DFT results

ordered Hf$_{0.5}$Zr$_{0.5}$SiO$_4$ (No. 82) by HSE06@PBE => calculated electronic band gap 6.52 eV
PtIrGeSi (No. 31), uniaxial strain ε = +1% along [010] by PBE => volume 15.7 Å³/atom
Ba2 Se3 Sn2 Te3 (Cm, No. 8) by LDA => DOS within ~0.2 eV of E$_F$ 0.181 states/eV per atom
ErCoSn (No. 62) by PBE => formation energy from the elements -0.49 eV/atom
SnSi$_5$ (No. 156), biaxially strained by +2.4% in the (0001) plane by r2SCAN (remark: without LO-TO splitting) => highest phonon wavenumber at q = 0 (without LO–TO splitting) 488 cm^-1
titanium monosulphide (TiS) (No. 187) by BLYP (remark: doubtful: it includes the strain energy of another functional's geometry) => formation energy from the elements -1.31 eV/atom; vs measured: TiS (NiAs type, P63/mmc): formation enthalpy = -271.96 kJ/mol, or -1.4093 eV/atom (298 K)
anti-CdI2-type disilver monofluoride by revPBE+D3(BJ) => electronic DOS g(E$_F$) 0.118 states/eV per atom, polycrystalline shear modulus in the Voigt-Reuss-Hill approximation 25.14 GPa, Young's modulus (Voigt–Reuss–Hill average) 69.40 GPa, C$_{11}$ 120.6 GPa, C$_{12}$ 64.84 GPa, C$_{13}$ 79.66 GPa
ordered Si$_{2.5}$Ge$_{0.5}$N$_4$ (No. 9), uniaxial strain ε = -2.4% along [100] by GLLB-SC => calculated electronic band gap 6.71 eV
Zr2SnPtS8, sheet by LDA => IP 6.44 eV
GaAlN2 (Pna21) by PBE0@PBE => calculated E$_g$ (direct) 5.061 eV
La$_2$VMoN$_4$ (No. 187) by PBE => volume 12.7 Å³/atom
In$_2$CdF$_4$ (No. 139) by PBEsol => formation energy from the elements -1.76 eV/atom
ScGaMgO$_4$ (No. 160), biaxially strained by +4.5% in the (10$\bar{1}$0) plane by r2SCAN+rVV10 => calculated electronic band gap 3.13 eV
ordered Hg$_{0.5}$Zn$_{0.5}$S$_{0.5}$Te$_{0.5}$ (No. 156), biaxially strained by -0.75% in the (0001) plane by Stillinger-Weber (force field) => strain energy E$_s$ 1.054 meV atom⁻¹, mean in-plane stress (negative in compression) -0.868 GPa
Al$_3$PAs$_2$ (No. 44) by CHGNet 0.3.0 (machine-learned potential) (remark: without LO-TO splitting) => highest phonon wavenumber at q = 0 (without LO–TO splitting) 317 cm^-1
InGa5P3As3 (Cm), -1.5% biaxial strain in the (001) plane by r2SCAN => directionally averaged hole effective mass (harmonic mean) 0.213 m0, strain energy E$_s$ 4.797 meV atom⁻¹, mean in-plane stress (negative in compression) -2.308 GPa
TaWSe$_4$ (No. 12), biaxially strained by +1.5% in the (100) plane by PBE+D3(BJ) => lattice constant a 25.84 Å, lattice parameter b 3.405 Å, lattice parameter c 5.899 Å, theoretical density 8.947 g/cm³, mean NN distance 2.562 Å, minimum first-shell distance around W 2.556 Å; vs measured: unstrained W0.50Ta0.50Se2 (alloy, CdCl2 type, R-3m): density = 8.999 g/cm³ (powder, X-ray density)
TiNbTe$_4$ (No. 187), 4 GPa by LDA => volume 24.1 Å³/atom
In2AsSb (P-4m2) by PBE => mean NN distance 2.740 Å, lattice constant a 4.524 Å, lattice parameter c 6.385 Å, average of the 4 shortest interatomic distances from the In site 2.770 Å
Pt2InAs (Pmn21) by PBE (remark: doubtful: it includes the strain energy of another functional's geometry) => formation energy from the elements -0.31 eV/atom
ordered SnS$_{0.125}$Se$_{0.625}$Te$_{0.25}$ (No. 6) by rev-vdW-DF2 => calculated electronic band gap 0.46 eV
Sn3SSe5, sheet, +2% biaxial strain in its plane by PBEsol => calculated E$_g$ (direct) 0.831 eV
SrZn$_2$Ga$_2$ (No. 129) by PW91 => DOS within ~0.2 eV of E$_F$ 0.357 states/eV per atom
ordered AlSb$_{0.25}$As$_{0.75}$ (No. 215), biaxially strained by +0.75% in the (001) plane by PET-OMAD-S+D3(BJ) (machine-learned potential) => strain energy E$_s$ 0.793 meV atom⁻¹, mean in-plane stress (negative in compression) 0.698 GPa
Co2Pt2PbGe (P-6m2) by PBEsol => formation energy from the elements 0.19 eV/atom
Ni4AgCuSn2 (R-3m), -0.75% biaxial strain in the (10-10) plane by PBE => lattice constant a 4.328 Å, lattice parameter c 21.05 Å, theoretical density 9.478 g/cm³, mean NN distance 2.561 Å, minimum first-shell distance around Sn 2.561 Å, longest Sn–X distance (X = first-shell neighbor) 3.099 Å
CdMgSn2O6 (R3), -1.2% biaxial strain in the (11-20) plane by PBE => calculated electronic band gap 1.68 eV
ordered W$_{0.5}$Mo$_{0.5}$S$_2$ (No. 187), biaxially strained by +3% in the (0001) plane by LDA => strain energy E$_s$ 27.11 meV atom⁻¹, mean in-plane stress (negative in compression) 8.302 GPa
CdCrB$_3$O$_7$ (No. 67) by PBE+U => formation energy from the elements -2.50 eV/atom
Mg2TiGeO6 (R3) by SevenNet-l3i5+D3(BJ) (machine-learned potential) => C$_{44}$ 76.06 GPa, isotropic Poisson ratio (VRH) 0.293, longitudinal wave speed c$_L$ in a polycrystal 8.112 km/s, polycrystalline transverse sound velocity 4.391 km/s, θ$_D$ from the mean sound velocity 674.9 K
Pb$_2$SnTiS$_6$ (No. 6) by rVV10 => theoretical density 4.916 g/cm³, mean NN distance 2.491 Å, lattice constant a 4.739 Å, lattice parameter b 4.694 Å, lattice parameter c 11.75 Å, β (conventional cell) 91.21 deg
Nb3WNi4Si4 (Pm) by MACE-MPA-0 (machine-learned potential) => volume 13.3 Å³/atom